Calculated properties

Compound; System; Functional; Remark; Result
amorphous InZnO_x (In/Zn = 1/3); "O atom (neighbours Zn at 1.92 Å (which has 4 O), Zn at 1.95 Å (3 O), Zn at 1.98 Å (4 O), Zn at 2.05 Å (4 O); 2.71 Å from the defect) at an O vacancy (charge 0; the missing O was bonded to 1 In and 3 Zn; nearest metals Zn at 1.5 Å, Zn at 1.5 Å, In at 2.1 Å, Zn at 2.5 Å and Zn at 3.0 Å), 1 eV broadening, energies calibrated against the measured ZnO peak"; r2SCAN with half a core hole; "not checked against measurements; a learned potential made the glass; it may ionize in a larger cell"; "oxygen K-edge photoabsorption cross section at peak 1 of 2 1.14 Mb; σ_abs at O K-edge peak 2 of 2 0.45 Mb"
amorphous GaZnO_x (Ga/Zn = 5/1); "O atom (neighbours Ga at 1.85 Å (which has 4 O), Ga at 1.92 Å (4 O), Ga at 1.99 Å (4 O); 2.22 Å from the defect) at an O vacancy (charge +2; the missing O was bonded to 4 Ga; nearest metals Ga at 1.9 Å, Ga at 2.1 Å, Ga at 2.2 Å, Ga at 2.4 Å and Ga at 3.6 Å), 1 eV broadening, energies calibrated against the measured ZnO peak"; r2SCAN with half a core hole; "not checked against measurements; a learned potential made the glass"; "oxygen K-edge photoabsorption cross section at peak 1 of 2 1.36 Mb; σ_abs at O K-edge peak 2 of 2 0.97 Mb"
amorphous 2:1:1 indium-gallium-zinc oxide; O atom (neighbours Ga at 1.83 Å (which has 4 O), Ga at 1.95 Å (5 O), In at 2.16 Å (6 O)), melt-quench model no. 8, without defects, 1 eV smearing, energy calibration from the experimental ZnO peak position; r2SCAN with half a core hole; "not checked against measurements; a learned potential made the glass"; "oxygen K-edge photoabsorption cross section at peak 1 of 2 0.88 Mb; σ_abs at O K-edge peak 2 of 2 1.09 Mb"
amorphous GaZnO_x (Ga/Zn = 1/2); "O atom (neighbours Ga at 1.96 Å (which has 4 O), Zn at 2.02 Å (4 O), Ga at 2.07 Å (4 O), Zn at 2.10 Å (4 O); 2.48 Å from the defect) at an O vacancy (charge +2; the missing O was bonded to 1 Ga and 3 Zn; nearest metals Ga at 2.1 Å, Zn at 2.3 Å, Zn at 2.4 Å, Zn at 2.5 Å and Zn at 3.2 Å), 1 eV broadening, energies calibrated against the measured ZnO peak"; LAK with a full core hole on r2SCAN geometries; "not checked against measurements; a learned potential made the glass"; "oxygen K-edge photoabsorption cross section at peak 1 of 3 1.10 Mb; σ_abs at O K-edge peak 2 of 3 1.01 Mb; photoabsorption cross-section σ at the 3rd of 3 O K-edge peaks 0.46 Mb"